First-principles data

1. monoclinic Sc2ZrSiO7 [Cm]: GGA-PBE mean distance from the Zr site to its 4 nearest neighbours 1.986 Å
2. monoclinic ZrGeSi4N8 [Pm]: GGA-PBEsol mean distance from the Zr site to its 4 nearest neighbours 2.002 Å
3. monoclinic ZrSi2N4 [Pm]: GGA-PBE mean distance from the Zr site to its 4 nearest neighbours 2.029 Å
4. monoclinic ZrSiN2O [Cc]: GGA-PBEsol mean distance from the Zr site to its 4 nearest neighbours 2.070 Å